Computed values

Nb$_2$CrRuN$_2$ (P4mm, tetragonal)
functional: PBEsol+DMFT
largest local d moment surviving at long times in the paramagnet: 1.012 Bohr magnetons
largest equal-time local magnetic moment of any d shell: 2.223 Bohr magnetons
ratio of the quasiparticle effective mass to the band mass: 1.695

Ca$_8$PdAu$_5$ (I$\bar{4}$, tetragonal), neutral interstitial Ca (Ca$_{\mathrm{i}}$), 28-atom cell, chemical potentials of the pure elements
functional: TM
remark: doubtful: it includes the strain energy of another functional's geometry
E$_f$: 0.7 eV

NiAg$_8$ (I4/mmm, tetragonal), neutral interstitial O (O$_{\mathrm{i}}$), 27-atom cell, chemical potentials of the pure elements
functional: LDA
remark: doubtful: it includes the strain energy of another functional's geometry
E$_f$: -0.7 eV

HfZrCoSi$_2$ (I$\bar{4}$m2, tetragonal), (100) surface, d$_{slab}$ = 3.8 Å
functional: MS0
remark: doubtful
work function: 3.6 eV

Hf4SnGe (P4/mcc)
functional: HSE03
electronic DOS in a window of about ±0.4 eV centered on the Fermi energy: 0.342 states/eV per atom

In5AlP4As2 (Pm), Hg substituting for Al, 1 in 4
functional: MS1
remark: doubtful: it includes the strain energy of another functional's geometry
energy of substitution: 2.3 eV

Ti$_2$CrRh (P4/mmm, tetragonal), (110) surface, d$_{slab}$ = 4.2 Å
functional: GGA-PBEsol
work function: 4.1 eV

Hg3Zn2Te5 (R3m)
functional: Stillinger-Weber (force field)
remark: without LO-TO splitting
highest-frequency Γ mode without LO–TO splitting: 265 1/cm

rocksalt AmP, (001) surface, d$_{slab}$ = 11.2 Å
functional: PBEsol+SOC
surface formation energy: 1.0 J m-2

CuBiS2 (R-3m), (11-20) surface, 8.3 Å film
functional: GGA-PBEsol
computed direct band gap: 1.487 eV
experiment: bulk CuBiS2 (Pnma): band gap 1.65 eV (approximate value)

AgSbS$_2$ (Pnma, orthorhombic), (100) surface, d$_{slab}$ = 6.2 Å
functional: HISS
CBM depth below vacuum: 5.2 eV

Y$_2$Pt$_3$Cu (P6$_3$/mmc, hexagonal), Ta at the Y position (TaY), 1 out of 12
functional: MS-PBEl
remark: doubtful: it includes the strain energy of another functional's geometry
energy of substitution: 2.6 eV

ScTa$_2$Ga$_4$ (I4/mmm, tetragonal), (101) surface, d$_{slab}$ = 12.6 Å
functional: r²SCAN
electronic DOS in a window of about ±0.2 eV centered on the Fermi energy: 0.505 states/eV per atom

ordered Ba$_{0.25}$Sr$_{0.75}$S (P4/mmm, tetragonal), (110) surface, d$_{slab}$ = 9.1 Å
functional: HISS
computed direct band gap: 3.781 eV

Ba2SrSeO6 (Fm-3m), (110) surface, 8.8 Å film
functional: GGA-PBEsol
surface formation energy: 1.2 J m-2

In2TeSe (R-3m), (11-20) surface, 4.2 Å film
functional: GAM
work function: 4.7 eV